{"formula": "rutile TiO2 with 2 Al for Ti and 1 O vacancy in 8 formula units", "case": "lowest arrangement found, (101) film clamped to the lattice of IrO2, space group P1, the ideal rutile cell's axes, single domain at 0 K and fixed strain", "xc": "r2SCAN+rVV10 with PBEsol's Born charges and ε∞", "remark": "this method missed its lab check; undoped rutile TiO2 comes out much too soft", "mean static permittivity": 43.3, "static permittivity normal to the film": 60.3, "static permittivity along a": 30.8, "static permittivity along b": 29.1, "static permittivity along c": 70.0}